DFT results

| crystal | symmetry | case | theory | remark | result |
|---|---|---|---|---|---|
| PdCoNiSi6 | Imm2 | - | DFT-LDA | - | electronic DOS in a window of about ±0.2 eV centered on the Fermi energy 0.177 states/eV per atom |
| BaZnInGa2 | Imm2 | - | GGA-PBEsol | - | Debye characteristic temperature from elastic data 251.3 K |
| CaMg3La2Ir4 | C222 | - | N12 | - | cell volume per atom 21.1 Å³/atom |
| RbIn2GaI4 | P2/m | - | PET-OMat-S (machine-learned potential) | without LO-TO splitting | ω_max(Γ) 86 cm⁻¹ |
| Gd2Li2In | P4/mbm | - | MACE-MPA-0 (machine-learned potential) | - | enthalpy of formation -0.15 eV per atom |
| Ta2HfS2Se4 | P3m1 | - | r²SCAN+D3(BJ) | - | D_calc 7.474 g/cm³; ⟨dNN⟩ 2.579 Å; unit cell dimension a 3.470 Å; length of lattice vector c 19.61 Å; avg. NN distance at the Hf site (6 neighbors) 2.540 Å |
| CoPd4Zn | P4/mmm | - | PET-OMat-S (machine-learned potential) | - | enthalpy of formation -0.21 eV per atom |
| CrZn | P4/nmm | moments aligned in the same direction | GGA-PBEsol | - | unit cell dimension a 2.924 Å; length of lattice vector c 5.843 Å; D_calc 7.803 g/cm³; ⟨dNN⟩ 2.437 Å |
| Mo5S6 | P-31c | - | HSE | - | theoretical bandgap energy 0.00 eV |
| Ag2CuAl2 | I4mm | - | GGA-PBEsol | - | cell volume per atom 15.2 Å³/atom |
| La2Ni2SnSiAs2 | P4mm | +1% biaxial strain in the (001) plane | r²SCAN | - | electronic DOS in a window of about ±0.2 eV centered on the Fermi energy 0.575 states/eV per atom; E(ε) − E(0) 2.115 meV atom⁻¹; mean in-plane stress σ∥ (positive = tensile) 1.489 GPa |
| AlMo5 | Cmmm | +1.5% (010) biaxial strain | PET-OMat-S (machine-learned potential) | - | E(ε) − E(0) 6.769 meV atom⁻¹; mean in-plane stress σ∥ (positive = tensile) 4.594 GPa |